Calculations on a short-circuited Al(111)/wurtzite Al$_{0.67}$Sc$_{0.33}$N(0001)/Al(111) capacitor (8 cation planes thick, ordered alloy with zigzag chains of the rarer cation, fcc Al strained to fit the film, abrupt single-domain model, polarized from bottom to top, with one N vacancy in the layer of cation plane 7 from the bottom, one per 55 Å², neutral cell, planes counted from the interface that the polarization points away from) with r²SCAN+rVV10 (remark: not checked against measurements; an electrode reconstructed) yield a mean net Bader charge on the cations of cation layer 1 of 2.22 e, a mean net Bader charge on the cations of cation layer 2 of 2.23 e, a mean net Bader charge on the cations of cation layer 3 of 2.23 e, a mean net Bader charge on the cations of cation layer 4 of 2.23 e, a mean net Bader charge on the cations of cation layer 5 of 2.23 e and a mean net Bader charge on the cations of cation layer 6 of 2.21 e.
With r²SCAN+rVV10, we obtain for a shorted capacitor of polar (Pca21) Hf0.5Zr0.5O2 (001) between Ru(0001) electrodes (8 cation planes thick, ordered alloy, hcp Ru strained to fit the film, abrupt single-domain model, polarization counted from cubic fluorite, polarized from bottom to top, with one O moved from the film's outermost layer into the electrode at the bottom interface, one per 79 Å², neutral cell, planes counted from the interface that the polarization points away from) (remark: not checked against measurements; the electrode is strained by up to 5.9%) a mean net Bader charge on the cations of cation layer 1 of 2.53 e, a mean net Bader charge on the cations of cation layer 2 of 2.67 e, a mean net Bader charge on the cations of cation layer 3 of 2.67 e, a mean net Bader charge on the cations of cation layer 4 of 2.67 e, a mean net Bader charge on the cations of cation layer 5 of 2.67 e and a mean net Bader charge on the cations of cation layer 6 of 2.67 e.
Calculations on a shorted FeCAP made of (001)-oriented Pca21 ZrO$_{2}$ and W(110) electrodes (8 cation planes thick, bcc W strained to fit the film, abrupt single-domain model, polarization counted from cubic fluorite, with 1/2 O removed for each outermost cation at its top interface, polarized away from the top interface, planes counted from the interface that the polarization points away from) with r²SCAN+rVV10 (remark: not checked against measurements) yield a mean net Bader charge on the cations of cation layer 1 of 2.33 e, a mean net Bader charge on the cations of cation layer 2 of 2.67 e, a mean net Bader charge on the cations of cation layer 3 of 2.68 e, a mean net Bader charge on the cations of cation layer 4 of 2.68 e, a mean net Bader charge on the cations of cation layer 5 of 2.68 e and a mean net Bader charge on the cations of cation layer 6 of 2.68 e.
With r²SCAN+rVV10, we obtain for a shorted capacitor of polar (Pca21) Hf0.5Zr0.5O2 (001) between Si-ended CoSi2(001) electrodes (8 cation planes thick, ordered alloy, fluorite-type CoSi2 strained to fit the film, abrupt single-domain model, polarization counted from cubic fluorite, with 1/2 O removed and 1/2 F added for each outermost cation at its top interface, polarized toward the top interface, planes counted from the interface that the polarization points away from) (remark: not checked against measurements; the electrode is strained by up to 5.1%) a mean net Bader charge on the cations of cation layer 1 of 2.59 e, a mean net Bader charge on the cations of cation layer 2 of 2.67 e, a mean net Bader charge on the cations of cation layer 3 of 2.67 e, a mean net Bader charge on the cations of cation layer 4 of 2.67 e, a mean net Bader charge on the cations of cation layer 5 of 2.67 e and a mean net Bader charge on the cations of cation layer 6 of 2.67 e.
With r²SCAN+rVV10, we obtain for a shorted FeCAP made of (001)-oriented Pca21 Hf$_{0.5}$Zr$_{0.5}$O$_{2}$ and (111)-oriented, titanium-terminated TiN electrodes (8 cation planes thick, ordered alloy, rock-salt TiN strained to fit the film, abrupt single-domain model, polarization counted from cubic fluorite, with Nb in place of the metal of the electrode's first plane at its top interface, polarized toward the top interface, planes counted from the interface that the polarization points away from) (remark: not checked against measurements) a mean net Bader charge on the cations of cation layer 1 of 2.24 e, a mean net Bader charge on the cations of cation layer 2 of 2.66 e, a mean net Bader charge on the cations of cation layer 3 of 2.67 e, a mean net Bader charge on the cations of cation layer 4 of 2.67 e, a mean net Bader charge on the cations of cation layer 5 of 2.67 e and a mean net Bader charge on the cations of cation layer 6 of 2.67 e.
Calculations on a shorted capacitor of tetragonal (P4mm) KNbO3 (001) between Ni-ended NiAl(001) electrodes (16 cation planes thick, ending in NbO2 below and KO above, CsCl-type NiAl strained to fit the film, abrupt single-domain model, polarized toward the top interface, reached by spontaneous reversal from the opposite polarity, planes counted from the interface that the polarization points away from) with r²SCAN+rVV10 (remark: not checked against measurements) yield a mean net Bader charge on the cations of cation layer 1 of 2.57 e, a mean net Bader charge on the cations of cation layer 2 of 0.83 e, a mean net Bader charge on the cations of cation layer 3 of 2.84 e, a mean net Bader charge on the cations of cation layer 4 of 0.83 e, a mean net Bader charge on the cations of cation layer 5 of 2.85 e and a mean net Bader charge on the cations of cation layer 6 of 0.83 e.
Calculations on a shorted FeCAP made of (111)-oriented Pca21 HfO$_{2}$ and Ru(0001) electrodes (6 cation planes thick, hcp Ru strained to fit the film, abrupt single-domain model, polarization counted from cubic fluorite, with 1/2 O removed and 1/2 N added for each outermost cation at its top interface, polarized toward the top interface, planes counted from the interface that the polarization points away from) with r²SCAN+rVV10 (remark: not checked against measurements) yield a mean net Bader charge on the cations of cation layer 1 of 2.57 e, a mean net Bader charge on the cations of cation layer 2 of 2.66 e, a mean net Bader charge on the cations of cation layer 3 of 2.66 e, a mean net Bader charge on the cations of cation layer 4 of 2.66 e, a mean net Bader charge on the cations of cation layer 5 of 2.66 e and a mean net Bader charge on the cations of cation layer 6 of 2.46 e.
With r²SCAN+rVV10, we obtain for a wurtzite-phase Ga$_{0.67}$Sc$_{0.33}$N (0001) layer between two grounded Al-terminated RuAl (001) contacts (thickness 8 cation planes, zigzag-chain ordered alloy (minority cation), CsCl-type RuAl electrodes strained to the film's lattice, abrupt monodomain model, planes counted from the electrode P points away from) (remark: not checked against measurements) a mean net Bader charge on the cations of cation layer 1 of 1.67 e, a mean net Bader charge on the cations of cation layer 2 of 1.69 e, a mean net Bader charge on the cations of cation layer 3 of 1.70 e, a mean net Bader charge on the cations of cation layer 4 of 1.70 e, a mean net Bader charge on the cations of cation layer 5 of 1.70 e and a mean net Bader charge on the cations of cation layer 6 of 1.69 e.